{"formula": "MgZnSe2", "sg": "I-42d", "case": "holes", "xc": "r²SCAN with spin–orbit coupling", "Seebeck coefficient at 300 K and a carrier concentration of 1e+18 cm⁻³ [uV/K]": 548, "Seebeck coefficient at 300 K and a carrier concentration of 1e+19 cm⁻³ [uV/K]": 351, "Seebeck coefficient at 300 K and a carrier concentration of 1e+20 cm⁻³ [uV/K]": 170, "Seebeck coefficient at 300 K and a carrier concentration of 1e+21 cm⁻³ [uV/K]": 58}
{"formula": "rhombohedral BaBiO3", "sg": "R-3, no. 148", "case": "free carriers (electrons)", "xc": "r²SCAN with spin–orbit coupling", "remark": "The undoped crystal's own electrons and holes change the coefficient by 10 μV/K or more up to 10¹⁸ per cm³ at 300 K, up to 10¹⁹ at 600 K and up to 10²⁰ at 900 K, and the second set's often at heavier doping and lower temperature too. Those values hang on the gap, and on giving electrons and holes the same relaxation time. r2SCAN usually makes a gap too narrow. HSE06 gives these bands a gap of 0.67 eV", "Seebeck coefficient at 900 K and a carrier concentration of 1e+18 cm⁻³ [uV/K]": -68, "Seebeck coefficient at 900 K and a carrier concentration of 1e+19 cm⁻³ [uV/K]": -98, "Seebeck coefficient at 900 K and a carrier concentration of 1e+20 cm⁻³ [uV/K]": -170, "Seebeck coefficient at 900 K and a carrier concentration of 1e+21 cm⁻³ [uV/K]": -68}
{"formula": "calcium manganese gallium sulfide (Ca2MnGaS5)", "sg": "Cmc21, no. 36", "case": "evaluated at temperature T = 300 K", "xc": "r²SCAN", "frequency at which the normalised accumulated lattice thermal conductivity for 100 nm crystallites reaches 50% [cm^-1]": 77, "frequency at which the normalised accumulated lattice thermal conductivity for 100 nm crystallites reaches 90% [cm^-1]": 177}
{"formula": "Cd4SeS3", "sg": "Pmn21, no. 31", "xc": "r²SCAN+rVV10 and r²SCAN", "elastic constant C11 [GPa]": 82.1, "elastic constant C12 [GPa]": 53.1, "elastic constant C13 [GPa]": 46.1, "elastic constant C22 [GPa]": 82.0, "elastic constant C23 [GPa]": 46.2, "elastic constant C33 [GPa]": 91.5}
{"formula": "yttrium copper germanide (YCu2Ge2)", "sg": "I4/mmm, no. 139", "xc": "r²SCAN", "phonon energy ħω below which 50% of the resistivity ρ(77 K) arises [meV]": 12}
{"formula": "Bi3O4Cl", "sg": "C2/c, no. 15", "case": "holes", "xc": "r²SCAN with spin–orbit coupling", "Seebeck coefficient at 600 K and a carrier concentration of 1e+18 cm⁻³ [uV/K]": 748, "Seebeck coefficient at 600 K and a carrier concentration of 1e+19 cm⁻³ [uV/K]": 549, "Seebeck coefficient at 600 K and a carrier concentration of 1e+20 cm⁻³ [uV/K]": 351, "Seebeck coefficient at 600 K and a carrier concentration of 1e+21 cm⁻³ [uV/K]": 152}
{"formula": "delafossite AgInO2", "xc": "r²SCAN", "mean CLTE (1300 K) [10⁻⁶/K]": 8.1}
{"formula": "thallium terbium sulfide (TlTbS2)", "sg": "R-3m, no. 166", "case": "holes", "xc": "HSE", "Seebeck coefficient at 600 K and a carrier concentration of 1e+18 cm⁻³ [uV/K]": 456, "Seebeck coefficient at 600 K and a carrier concentration of 1e+19 cm⁻³ [uV/K]": 262, "Seebeck coefficient at 600 K and a carrier concentration of 1e+20 cm⁻³ [uV/K]": 102}